Simulation summary

Within r2SCAN0, BeLiPO2F4 (Fdd2) is found to have a calculated minimum vertical gap between the valence and conduction bands of 9.39 eV, a density ρ of 1.85 g/cm³ and an E_hull (compound itself excluded from the hull) of 91 meV per atom.
Bi4Ag2PdLa2 (P4/nmm) was studied in r2SCAN+rVV10, where its cell volume per atom equals 26.4 A^3/atom.
Zn4CdO5 (I-4) was studied in r2SCAN, where its cell volume per atom equals 12.6 A^3/atom.
AlRuTi2 (P4/mmm) was studied in PBEsol, where its density ρ equals 6.24 g/cm³, its E_hull (compound itself excluded from the hull) equals 83 meV per atom and its DOS at E_F equals 1.09 per eV per atom.
NiPtS2 (Pmna) was studied in HSE06, where its calculated band gap equals 1.71 eV.
palladium monocarbide (P21/m) was studied in r2SCAN+rVV10, where its density ρ equals 8.24 g/cm³, its E_hull (compound itself excluded from the hull) equals 89 meV per atom, its crystal binding energy relative to isolated atoms equals 5.99 eV per atom and its DOS at E_F equals 0.72 per eV per atom.
Within r2SCAN, RhHfO5B (Pna21) is found to have a calculated minimum vertical gap between the valence and conduction bands of 1.95 eV.
The (31-1) surface of MnVYLuC3 (Cm) was studied in r2SCAN, where its γ_surf equals 1.35 J m⁻².
Within r2SCAN, Sc3Ge2 (I4/mcm) is found to have a cell volume per atom of 19.8 A^3/atom.
Within r2SCAN+rVV10, ZnIn2Te4 (I-4) is found to have a cell volume per atom of 33.4 A^3/atom.
ZrCu2GeO6 (P1) was studied in r2SCAN, where its ΔE_f equals -1.82 eV per atom.
Within r2SCAN, ZrSi2N4 (Pbca) is found to have a cell volume per atom of 11.2 A^3/atom.